Within HISS, an O vacancy with added F near the interface of amorphous La2O3 on amorphous HfO2 (0.5 Å into the amorphous HfO2 from interface 1) (remark: one site in one model; shallow levels aren't counted) is found to have a stable charge across the gap of amorphous La2O3 of 1 e.